DD-r²SCAN predicts that a vacancy of Sr in tetragonal SrTiO3 (space group I4/mcm) (net spin 1 μB at charge -1 and 0 μB at charge -2) (remark: one charge is never the lowest (negative U); depends on the cell's size; may include a distortion of the host itself) has a ΔQ (-1/-2) of 4.58 amu^½ Å and a largest shift in atomic position between the relaxed -1 and -2 charge states of 0.26 Å. harmonic transition-state theory on RPBE//rev-vdW-DF2 predicts that the reaction H2* → 2 H* on Ru(0001) precovered with 1.3 cymene per nm² (1.59 nm² cell, cymene: p-cymene) (remark: any barrier to entering the layer is left out) has a log₁₀ of the reaction probability per gas-surface collision at 300 °C, without blocking by the layer of -0.3. rev-vdW-DF2 gives the elementary step N₂H₄* → NH₂NH* + H* on (CH₃)₃CN-covered Mo(110) with 2.9 preadsorbed (CH₃)₃CN per nm² (in-plane cell area 1.75 nm²) (remark: this method missed its lab check on clean surfaces' barriers; the clean surface's cell may differ in width) a transition-state energy relative to that on the clean surface, both referenced to the gas phase of 0.52 eV. HSE06-D3(BJ)//r²SCAN+rVV10 predicts that the reaction H* + H* → H2(g) (recombinative desorption) at neighbouring atoms of two dimers in one row (Ge-H and Ge-H) on otherwise clean Ge(001)-2×1, with one Ga atom as the first atom's partner in its dimer (2.56 nm² cell) (remark: r2SCAN+rVV10 missed its lab check on barriers) has an energy barrier of 1.69 eV and a reverse barrier from the adsorbed products of 0.37 eV.